{"formula": "amorphous InGaZnO4 (a-InGaZnO4)", "case": "O atom (bonded to 2 In, 1 Ga and 1 Zn; 2.70 Å from the defect) at an O vacancy holding two H (charge 0; as two H on metals; the missing O was bonded to 1 In, 1 Ga and 1 Zn; nearest metals Ga at 1.8 Å, Zn at 2.2 Å, In at 2.3 Å, Zn at 2.8 Å and Ga at 3.6 Å)", "xc": "r2SCAN meta-GGA", "remark": "not checked against measurements; a learned potential made the glass; includes a lasting rearrangement of the glass; with the core hole its sign may differ", "O 1s XPS binding energy shift (initial-state approximation) referenced to the mean of all O sites in the defect-free film [eV]": 0.07, "initial-state O 1s core-level binding energy shift relative to the same atom in the defect-free structure [eV]": -0.31}